Calculated properties

Q: What does N12 give for the (100) BaAg₅Zn₂ surface (Immm, No. 71) (thickness t = 10.4 Å)?
A: The DOS near E_F (about ±0.2 eV) is 0.422 states/eV per atom.

Task: estimate the optB88-vdW result for the (100) CaPt₂AlSi surface (P4/nmm, No. 129) (thickness t = 12.4 Å).
Answer: DOS near E_F (about ±0.2 eV) 0.493 states/eV per atom

Task: estimate the HISS result for the (010) surface of Sr2AgGa (Amm2) (6.8 Å film).
Answer: DOS near E_F (about ±0.2 eV) 0.621 states/eV per atom

Task: estimate the DFT-PBEsol result for the (112̄0) Sr₂P surface (R3̄m, No. 166) (thickness t = 8.8 Å).
Answer: DOS near E_F (about ±0.2 eV) 0.367 states/eV per atom

Q: What does DFT-PBEsol give for the (001) NiCuAl surface (Cmcm, No. 63) (thickness t = 9.5 Å)?
A: The DOS near E_F (about ±0.2 eV) is 0.422 states/eV per atom.

Q: What does DFT (LDA) give for the (001) Au₂Cu surface (I4/mmm, No. 139) (thickness t = 17.2 Å) (remark: doubtful)?
A: The DOS near E_F (about ±0.2 eV) is 0.272 states/eV per atom.

Task: estimate the DFT-PBEsol result for the (100) TiTa₂Si₂ surface (P4/mbm, No. 127) (thickness t = 6.6 Å).
Answer: DOS near E_F (about ±0.2 eV) 1.087 states/eV per atom

Task: estimate the optB86b-vdW result for the (111) L12 Ag₃In surface (thickness t = 7.2 Å) (remark: doubtful: the k-mesh, or the interpolation on it, may be too coarse).
Answer: DOS near E_F (about ±0.2 eV) 0.533 states/eV per atom

Q: What does DFT-r2SCAN give for a (110) film of ThIrBi (approximately 7 Å thick, with Y on the outermost Th sites)?
A: The DOS near E_F (about ±0.2 eV) is 0.804 states/eV per atom.

Q: What does MS0 give for the (110) Au₈Ag surface (I4/mmm, No. 139) (thickness t = 6.1 Å) (remark: doubtful)?
A: The DOS near E_F (about ±0.2 eV) is 0.327 states/eV per atom.

Task: estimate the EV93 result for ScAl₂Si₂ (P3̄m1, No. 164).
Answer: DOS near E_F (about ±0.2 eV) 0.360 states/eV per atom

Task: estimate the rev-vdW-DF2 result for TaPd₂Cu (P4/mmm, No. 123).
Answer: DOS near E_F (about ±0.2 eV) 0.586 states/eV per atom and Fermi-surface average of v_F 4.597 10⁵ m/s